According to BEEF-vdW on rev-vdW-DF2 geometries, an ordered monolayer of the thiol C6HF5S (R-SH → RS* + ½ H2, R = pentafluorophenyl) on bare TiN(100) (3.2 molecules per nm², 2 per cell) (remark: this kind of calculation missed its lab check; such changes were mostly too negative) has a work function shift relative to the uncoated surface of 2.37 eV.

According to LDA + Landauer transport, the Mn-doped Σ9 (221)[1-10] symmetric tilt grain boundary in fcc Rh (substitutional (Rh replaced), solute loading 2.31 atoms per nm²) (remark: the same calculation in r2SCAN missed its lab check on pure metals' clean boundaries; what a magnetic solute adds depends strongly on the functional; may not be converged) has a segregation-induced change in GB specific resistance of 0.059 fΩ m², a resistance-area product of 0.465 fΩ m², a 1 − T̄ (T̄ = mean electron transmission probability) of 51.1 % and a Landauer conductance per unit cross-sectional area of 1.099 ×10¹⁵ S/m².

According to r2SCAN+rVV10, the reaction PH2C(CH3)3(g) → PHC(CH3)3* + H* (dissociative adsorption; PHC(CH3)3 goes to the Si rest atom and H to the Si adatom) at an adatom and the nearest rest atom (bare Si and bare Si) on clean Si(111)-2×2 with adatoms (1.54 nm² cell) (remark: not checked against measurements; the path was followed in a higher electronic state; the surface has already gained unpaired spins) has an adsorption energy before reaction (negative if bound) of -1.19 eV.

According to r²SCAN, an O atom (bonded to 2 In and 1 Ga; 3.73 Å from the defect) at an O vacancy holding two H (charge 0; as two H on metals; the missing O was bonded to 3 Ga; nearest metals Ga at 1.6 Å, Ga at 2.1 Å, Ga at 2.4 Å, In at 3.3 Å and Ga at 3.4 Å) in In-Ga-O in the amorphous phase (In:Ga at. ratio 1:1) (remark: such values missed their lab check; a learned potential made the glass; includes a lasting rearrangement of the glass) has an oxygen-17 quadrupolar coupling C_Q of 4.73 MHz and a quadrupolar asymmetry parameter ηQ of 0.61.

At the HSE level, Sn on Si's site next to Sn on Si's site in alpha-quartz SiO2 (P3221) (charge -1, spin 1/2, about C1 symmetry, nucleus: O with 2 Sn at 1.97 to 2.03 Å, with the most spin) (remark: a lower, rearranged state exists) shows an atomic p spin population ρp (PAW sphere) of 0.303 electrons.

According to r2SCAN+rVV10, the band of the antisymmetric N-C stretch of CH3 bonded to N (mixed with the rock of CH3 bonded to N; the lower in wavenumber of 2 such; one mode per cell) at the reacting site before the step SiMe3* → SiMe2* + Me* (earlier: SiMe3(NMe2) dissociates at its bond to NMe2) on bare (111)-oriented Ir (simulation cell of 1.0 nm²) (remark: such values missed their lab check in r2SCAN+rVV10) has a harmonic vibrational wavenumber ν̃ of 1010 cm-1 and a harmonic vibrational frequency upon H-to-D isotopic substitution of 795 cm-1.

At the HSE06 on r2SCAN geometries level, heavily doped SiGe (F-43m) with 1.56% substitution of Ge by S ([S] = 3.7×10²⁰ cm⁻³) (ordered alloy, neutral dopants in a periodic supercell, undoped r2SCAN lattice parameters, -43m site symmetry, without SOC) (remark: not checked against measurements; another form is close in energy, and other methods may prefer it; its carriers are neither clearly free nor bound) shows a ΔEV on doping (host-core aligned) of -0.045 eV, a spectral weight PKm(k) of the valence band edge state of 97 % and a VBM weight on S of 0.6 %.

At the HSE level, interstitial oxygen close to the interface between Al2O3 and Al0.25Ga0.75N(0001) (4.8 Å into the Al0.25Ga0.75N from interface 1, the Ga face, (0001), of Al0.25Ga0.75N against Al2O3, bonded to 2 Al + 2 Ga at charge +2, bonded to 3 Al at charge -2) (remark: one site in one model; a metastable level; includes a wider rearrangement of the stack; the defect moves or rebonds away from this site; this method missed its lab check) shows a -1/-2 CTL relative to the Al0.25Ga0.75N VBM of 2.57 eV, a CTL (-1/-2) depth below the Al0.25Ga0.75N CBM of 1.14 eV, a thermodynamic transition level ε(-1/-2) relative to the valence band maximum of amorphous Al2O3 of 2.78 eV and an EC − Et (-1/-2, a-Al2O3) of 2.65 eV.

At the r2SCAN ΔSCF on r2SCAN+rVV10 geometries level, a C atom (in C5H5Hf; bonded to H, 2 C and Hf; one of 5 alike) of the adsorbed product of the step O-H* + (O)2Hf(C5H5)(NMe2)* → (O)3Hf(C5H5)* + HNMe2 (earlier: HfCp(NMe2)3 binds at O-H and loses NMe2 as HNMe2, then the grafted group loses NMe2 as HNMe2 to another O-H) on hydroxylated monoclinic HfO2(-111), with 2.3 terminal OH and 2.3 bridging OH per nm² (coverage 0.76 per nm²) (remark: not checked against measurements; the product may have lower forms) shows a C 1s binding energy shift relative to C bonded to H, 2 C and Hf in gas-phase HfCp(NMe2)3 of 0.16 eV.

At the rev-vdW-DF2 level, the splitting of adsorbed CO into C and O adatoms on Hf/N-terminated HfN(100) (remark: the barrier may be too low, as DFT didn't follow the whole path) shows a C-O separation at the saddle point for the dissociating bond of 2.00 angstrom, an absolute value of the transition-state imaginary frequency, frozen slab of 241 cm-1, a total net Bader charge of the adsorbed species in the TS geometry of -1.35 e and a ZPE correction to Ea,fwd of -0.04 eV.

At the ωB97M-V/SMD//B3LYP-D4 level, the aqueous reaction C2H8O2Si2 (SMILES C[Si]1(C)O[SiH2]O1) + H2O → Si(OH)(CH3)2(OSiH2OH) (non-ionized species at 1 mol·L⁻¹ in pure water, solvent not modeled explicitly) (remark: checked against only a few measurements) shows a reaction Gibbs energy ΔrG at 25 °C of -78.6 kJ mol⁻¹ and an electronic reaction energy of -103.8 kJ mol⁻¹.

According to r2SCAN+rVV10, the Ru/o-HfO2/Ru stack in short circuit ((111)-oriented Pca2_1 film, (0001)-oriented metal) (8 cation planes thick, hcp Ru strained to fit the film, abrupt single-domain model, polarization counted from cubic fluorite, at the interface that the polarization points away from) (remark: not checked against measurements) has a 2D density of O(film)···Ru(electrode) close contacts of 11.1 per nm², a shortest distance from a film oxygen atom to an electrode ruthenium atom of 1.98 angstrom, a mean contact distance between the film's oxygen and the electrode's ruthenium atoms of 2.21 angstrom, a 2D density of Hf(film)···Ru(electrode) close contacts of 33.4 per nm², a shortest distance from a film hafnium atom to an electrode ruthenium atom of 2.97 angstrom and a mean contact distance between the film's hafnium and the electrode's ruthenium atoms of 3.44 angstrom.

According to r2SCAN+rVV10, the ligand transfer F* + Ga(CH3)3 → CH3* + GaF(CH3)2, which hands CH3 to a top Al atom (originally bonded to 2 O and 2 F) on F-terminated α-Al2O3(0001) (10.2 F/nm²) (cell area 1.37 nm²) (remark: a ligand has nearly transferred in the adsorbed state; the starting site has a lower form) has a zero-point correction to the adsorption energy before reaction of 0.08 eV.

At the r2SCAN with a full core hole level, an O atom (of a hydroxyl; neighbours Zn at 1.94 Å (which has 4 O), In at 2.07 Å (6 O); H at 1.001 Å; 1.0 Å from the defect) at interstitial H (charge +1; as a hydroxyl; nearest metals Zn at 2.4 Å, Zn at 2.5 Å, In at 2.6 Å, In at 2.9 Å and Zn at 2.9 Å) in In-Zn-O in the amorphous phase (In:Zn at. ratio 1:3) (remark: such values missed their lab check; a learned potential made the glass; includes a lasting rearrangement of the glass) shows a defect-induced shift of the same atom's O K-edge onset of 1.85 eV and a centre-of-gravity shift of the O K-edge absorption spectrum with respect to the same atom in the defect-free cell of 1.01 eV.

At the LDA on r2SCAN+rVV10 geometries level, a short-circuited RuAl(110)/Hf0.5Zr0.5O2(001)/RuAl(110) capacitor with a ferroelectric Pca2_1 film (8 cation planes thick, ordered, RuAl in the CsCl structure strained to the film, abrupt single-domain, cubic fluorite reference for P, 1/2 H excess per outermost cation at the top interface, P oriented toward the top interface) (remark: not checked against measurements; includes any change in the interface's reconstruction) shows an uncorrected ΔEH vs. stoichiometric interface and H2 (0 K) of -0.76 eV per H added.

According to dielectric-dependent range-separated hybrid r2SCAN, an in-plane O_Te–O_Te neighbour pair in unsupported monolayer 2H-MoTe2 (remark: the defect holds the carrier little better than the perfect sheet does; such values missed their lab check) has a (−/2−) defect level above the top of the valence band of 2.18 eV, a (−/2−) defect level below the bottom of the conduction band of -0.28 eV and an absolute (-1/-2) transition level (vacuum level = 0) of -3.22 eV.

According to RPBE//rev-vdW-DF2, Ru(cyclo[CH2CHCHCHCHCH]) adsorbed on Ru(0001) precovered with 3.9 CO per nm² (A = 1.02 nm²) (remark: the same calculation in rev-vdW-DF2 missed its lab check on clean surfaces) has a reaction energy of formation from solid ruthenium, gaseous CH4 and gaseous H2 of 7.87 eV.

At the HISS level, the H interstitial near the amorphous HfO2/monolayer WS2 interface (host a-HfO2, depth from interface 2: 5.6 Å, bonded neighbors: 1 O at q = +1, 3 Hf at q = -1) (remark: one site in one model; the H stays a proton, with its electrons on the stack's own atoms; its depth differs with its charge; the same calculation in HSE06 missed its lab check) shows a U_eff (q = 0) of -4.07 eV.

According to r²SCAN, tetragonal ZrO2 (P42/nmc, No. 137) (tetragonal structure, uniaxial tension along [100], other stresses relaxed) (remark: past the first instability in r2SCAN) has a shortest interatomic distance d(Zr–O) at the highest stress for pairs that were neighbours before straining of 1.97 angstrom and a length of the longest original Zr–O bond at the stress maximum of 3.43 angstrom.

According to r²SCAN, an O atom (bonded to 1 In, 2 Ga and 1 Zn; to 1 In, 1 Ga and 1 Zn without the defect; 3.60 Å from the defect) at an O vacancy holding one H (charge +1; as H on metal; the missing O was bonded to 2 Ga and 2 Zn; nearest metals Zn at 1.7 Å, Ga at 1.9 Å, Ga at 2.3 Å, Zn at 2.4 Å and Ga at 3.4 Å) in amorphous In-Ga-Zn oxide (In:Ga:Zn = 1:3:2) (remark: not checked against measurements; a learned potential made the glass; without the cell's charged background, about 0.2 eV higher per unit of positive charge; with the core hole its sign may differ) has an initial-state O 1s core-level binding energy shift relative to the O average in the defect-free film of 0.30 eV and an initial-state ΔBE(O 1s) vs. the same atom without the defect of 0.41 eV.

According to r²SCAN, the recoil ejection of SO2 from the surface of monolayer MoS2 decorated with O at 5.7 per nm² (outward-normal kick to the whole SO2 group, 2 S-O and 1 S-Mo bonds to the surface, S 1.18 Å below the highest atom, 1.40 nm² cell, 0 K) (remark: not checked against measurements) has an unrelaxed removal energy of neutral SO2 (all atoms fixed) of 5.23 eV.

According to r²SCAN, an O atom (bonded to 2 Ga and 1 Zn; 2.29 Å from the defect) at an O vacancy holding one H (charge +1; as H on metal; the missing O was bonded to 1 Ga and 3 Zn; nearest metals Zn at 1.7 Å, Zn at 2.0 Å, Ga at 2.1 Å, Zn at 2.9 Å and Ga at 3.4 Å) in Ga-Zn-O in the amorphous phase (Ga:Zn at. ratio 1:1) (remark: such values missed their lab check; a learned potential made the glass) has an oxygen-17 quadrupolar coupling C_Q of 4.72 MHz and a quadrupolar asymmetry parameter ηQ of 0.67.

According to harmonic transition-state theory on RPBE//rev-vdW-DF2, SiHCl3* ⟶ SiCl3* + H* on a 4.0 nm⁻² Cp-precovered, Si-terminated CoSi2(111) surface (A = 1.49 nm²) (remark: the layer has a lower arrangement that the search missed; the barrier may be too low, as DFT didn't follow the whole path; may be too fast, as any rise to the separated fragments isn't counted; the reactant is unbound in this method, so this means little) has a log10 of the rate constant of the forward reaction in s⁻¹ at 200 °C of -9.0, a log10 of the rate constant of the forward reaction in s⁻¹ at 300 °C of -5.2 and a log10 of the rate constant of the forward reaction in s⁻¹ at 400 °C of -2.5.

According to RPBE//rev-vdW-DF2, the reaction WOF4(g) + H2(g) + 4/3 NH3(g) → W(s) + 2/3 N2(g) + H2O(g) + 4 HF(g) (remark: this method missed its lab check, putting depositions too far uphill) has a ΔEel for the reaction of 3.15 eV, a reaction free energy at 200 °C with each gas at 1 bar of 1.60 eV, a reaction free energy at 300 °C with each gas at 1 bar of 1.27 eV and a reaction free energy at 400 °C with each gas at 1 bar of 0.94 eV.